Computed values

[scalar-relativistic MP2] Pd–Os pair (neutral atoms, isolated), lowest-energy spin-unrestricted solution found (remark: unlike r2SCAN's): N↑ − N↓ at 1.4 Å separation = 0.00, N↑ − N↓ at 1.5 Å separation = 0.00, N↑ − N↓ at 1.6 Å separation = 0.00